formula	symmetry	functional	computed lowest direct bandgap [eV]
Ba₄Zr₃O₁₀	I4/mmm	r2SCANh	4.701